{"compound": "free-standing (011) slab of monoclinic (P21/c) Hf0.5Zr0.5O2 with 3 cation layers", "system": "Hf and Zr in alternate planes, bare", "method": "LDA on r2SCAN+rVV10 geometries", "remark": "not checked against measurements", "surface energy (mean of both faces) [J/m²]": 1.9, "ΔE_tot w.r.t. the bulk P21/c phase [meV per cation]": 1484.8, "magnitude of the vacuum-level offset between the two faces [eV]": 0.70}
{"compound": "a free-standing (001) film of 4 cation layers cut from polar orthorhombic (Pca21) ZrO2", "system": "polar axis c, 1×2 cell, with 1 × (O²⁻ added on the positive face and O²⁻ taken off on the negative face) per 53 Å² cell", "method": "r2SCAN+rVV10", "remark": "not checked against measurements; it may have no barrier to the lower form; only metastable", "surface energy (mean of both faces) [J/m²]": 2.1, "ΔE_tot w.r.t. the bulk P21/c phase [meV per cation]": 910.8, "E_rel with respect to the lowest minimum located for this film [meV per cation]": 97, "vacuum level offset ΔE_vac (positive polar face minus negative polar face) [eV]": -0.87}
{"compound": "unsupported (001) nanosheet comprising 8 cationic layers of orthorhombic Pbcn-HfO2", "system": "indexed on a 4.9 × 5.7 × 5.2 Å cell, bare", "method": "r2SCAN+rVV10", "remark": "not checked against measurements", "surface energy (mean of both faces) [J/m²]": 2.0, "ΔE_tot w.r.t. the bulk P21/c phase [meV per cation]": 561.5, "ΔE_bulk of the parent phase relative to the m-phase (P21/c) [meV per cation]": 120.4, "magnitude of the vacuum-level offset between the two faces [eV]": 0.00}
{"compound": "trimolybdenum silicide", "space_group": "Pm-3n", "system": "(100) face, outer planes as cut: Mo2Si/Mo/Mo2Si/Mo at depths of 0.0/1.2/2.4/3.7 Å", "method": "r2SCAN+rVV10//rev-vdW-DF2", "remark": "not checked against measurements", "surface energy (at mid-range chemical potentials) [J/m²]": 2.8}
{"compound": "substrate-free (100) film of beta-Ga2O3 (C2/m) made up of 6 cationic layers", "system": "indexed on a 12.2 × 3.0 × 5.8 Å cell, 2×1 cell, with 2 HCl taken up on each face per 35 Å² cell", "method": "PBEsol on r2SCAN+rVV10 geometries", "remark": "not checked against measurements", "surface energy (mean of both faces, relative to the crystal and free HCl at 0 K) [J/m²]": -0.1, "energy relative to the bulk β (C2/m) phase and free HCl at 0 K [meV per cation]": -24.7, "adsorption energy per HCl relative to the bare film (negative if favorable) [eV]": -0.799}